Computed values

Q: What does r2SCAN+U give for CrRhO4 in I41md?
A: The mean Bader charge (Cr) is 2.06 e, the mean Bader charge (Rh) is 1.73 e and the mean Bader charge (O) is -0.95 e.